EAM (force field) run on Fe3Pt2Ni (space group C2/m, #12) (remark: without LO-TO splitting) finished: highest-frequency Γ mode without LO–TO splitting = 261 cm⁻¹
PBEsol run on VPbO2 (space group R-3m, #166) (remark: without LO-TO splitting) finished: highest-frequency Γ mode without LO–TO splitting = 477 cm⁻¹